Simulation summary

monoclinic V3Si2Ge4 [C2, monoclinic]
functional: r2SCAN+rVV10
remark: doubtful: it includes the strain energy of another functional's geometry
excess enthalpy over a mechanical mixture of P6222 VGe2 and P6222 VSi2: 28.42 meV per atom